Within PET-OMat-S (machine-learned potential), BeSnPAs (space group #24) is found to have an isotropic shear modulus μ (Hill approximation) of 43.78 GPa, a Hill Young's modulus E$_H$ of 107.4 GPa, a ν$_{VRH}$ of 0.227, a polycrystalline longitudinal sound velocity of 5.228 km s⁻¹, an aggregate shear-wave velocity V$_S$ of 3.108 km s⁻¹ and a Debye characteristic temperature from elastic data of 369.1 K.